DFT results

| Compound | Space group | Method | Volume [Å³/atom] |
|---|---|---|---|
| tetragonal AuNbTi | P4/nmm, tetragonal | HSE06 | 17 |